r²SCAN predicts that BaCr2OS2 [P4/mmm, tetragonal] has a largest local moment of 2.87 μB, a μ_0M of 0.00 T, an abs(P(E_F)) of 0.0 % and an energy change from FM to the most stable non-FM ordering of -208 meV per magnetic atom.
r2SCAN+rVV10 predicts that nickel(III) phosphate [Cmcm, orthorhombic] has a calculated density of 4.36 g/cm^3, a cohesive energy per atom of 5.12 eV/atom and a total DOS at the Fermi energy of 0.15 per eV per atom.
GGA-PBE predicts that Li2Ni3S4 [Fmmm, orthorhombic] has a net magnetization of 0.00 μB per atom.
r²SCAN gives Nb2Mn2FeB2 [Pmmn, orthorhombic] a calculated density of 7.19 g/cm^3, a formation energy ΔE_cp relative to the most competing phases of 34 meV per atom, a cohesive energy per atom of 5.65 eV/atom and a total DOS at the Fermi energy of 0.37 per eV per atom.
r2SCAN+rVV10 gives nickel(III) chloride [P-1, triclinic] an E_form of -0.83 eV/atom.
r2SCAN+rVV10 gives Re2Se3S [P-1, triclinic] a volume of 20.4 Å^3/atom.
HSE gives VRuP [P-62m, hexagonal] a computed band gap E_g of 0.00 eV.
r²SCAN gives Ag2FeGeSe4 [I-42m, tetragonal] a volume of 24.8 Å^3/atom.